Within PBEsol, the (010) surface of Mg₅VRh₆ (Cmmm, orthorhombic) (12.9 Å thick film) is found to have a density of states N(E) averaged over approximately E_F ± 0.2 eV of 0.466 states/eV per atom. Within PBEsol, Sc₂Se₂Te (Immm, orthorhombic) is found to have a conduction-band effective mass of 0.41 m0. The (010) surface of In₄GaAs₄Sb (Cm, monoclinic) (8.6 Å thick film) was studied in HSE06, where its ionisation energy equals 5.22 eV. Within N12, a F dopant on an O site (next to 2 Ge) in YAlGeO₅ (Pbam, orthorhombic) (1/20 substitution) (remark: doubtful: the moment doesn't fit the electron count, so bands are partly filled on this k-mesh) is found to have a net spin magnetization integrated over the cell of 0.501 μ_B and a largest on-site spin moment of 0.072 μ_B. Within rev-vdW-DF2, the (100) surface of Pd₅Au₇ (C2/m, monoclinic) (12.8 Å thick film) is found to have a work function Φ of 5.46 eV. Within PBEsol+D4, the (112̄0) surface of ordered MgSe₀.₅Te₀.₅ (R3̄m, rhombohedral) (10.0 Å thick film) is found to have a γ_surf of 0.85 J m-2. Within PET-MAD-S 1.6 (machine-learned potential), Fr5AuBr4 (I4/mmm) is found to have a cell volume per atom of 49.7 Å³ per atom. SrMg2Rh (Cmcm) was studied in SOGGA, where its density of states N(E) averaged over approximately E_F ± 0.2 eV equals 0.501 states/eV per atom. Within MS1, a Br dopant on a S site (next to 2 Th) in Cs₂ThH₂S₄ (P1̄, triclinic) (1/16 substitution) (remark: doubtful) is found to have a calculated maximum bandgap in the neighbourhood of the Fermi energy of 2.876 eV. The (100) surface of TaCo2Al5 (I4/mmm) (3.9 Å film) was studied in PBEsol, where its γ_surf equals 2.33 J m-2. The (110) surface of MgPtIn (F-43m) (8.9 Å film) was studied in r2SCAN+SOC (remark: doubtful: it includes the strain energy of another functional's geometry), where its γ_surf equals 0.99 J m-2. Within PBEsol, Ca₂Au₂PSb (P3m1, trigonal) (remark: without LO-TO splitting) is found to have a highest phonon wavenumber at q = 0 (without LO–TO splitting) of 214 cm^-1.